Simulation summary

With ωB97M-V//ωB97X-D3(BJ), we obtain for dissociative electron ionisation of an isolated RhOI molecule into RhI⁺, atomic oxygen and 2 outgoing electrons (remark: not checked against measurements; unsure, as CCSD(T) disagrees; includes a large, rough spin-orbit shift; a ground state's spin is unsure) a 0 K thermochemical threshold energy of 11.71 eV.